La2AsSe (space group P4/mmm, No. 123); HSE; incompressibility: 74 GPa
Rb2Li2SnO4 (space group C2/m, No. 12); GGA-PBEsol; incompressibility: 70 GPa
Ti2AlCu (space group P4/mmm); MACE-MPA-0 (machine-learned potential) (remark: doubtful: the cell is unstable against strain in DFT); incompressibility: 117 GPa
Li2Tl2SSe3 (space group C2, No. 5); MACE-MPA-0+D3(BJ) (machine-learned potential); incompressibility: 34 GPa
Rb2PN5 (space group Fmmm); GGA-PBEsol; incompressibility: 19 GPa
Na2YAsO4 (space group P2/m, No. 10); HSE; incompressibility: 97 GPa
Fr2Rb2Ag4TeSe3 (space group Cm, No. 8); GGA-PBEsol; incompressibility: 30 GPa
VMo (space group Imma, No. 74); GGA-PBEsol; incompressibility: 240 GPa